Computed values

When the reaction O-H* + Y(MeCp)3 → O-Y(MeCp)2* + MeCpH (Y(MeCp)3 = tris(methylcyclopentadienyl)yttrium) at a full inhibitor layer of aniline (bound by aniline + OH* → C6H6N* + H2O; 4.2 per nm²), less one molecule per cell, on a-HfO2 with a surface OH coverage of 6.7 per nm² (in-plane cell area 1.19 nm²) is calculated with ωB97M-V//r2SCAN+rVV10 (remark: not checked against measurements; a surface atom is drawn up, over an unknown barrier; one patch of a glass that a learned potential made), the ΔEr for forming the adsorbed products from the non-interacting reactants is 0.81 eV.